Simulation summary

[HSE06 hybrid DFT] KNp(AsO4)2 [No. 12]: calculated E_gap = 2.96 eV
[r2SCAN+rVV10] Sn2OF2 [No. 11]: calculated E_gap = 1.68 eV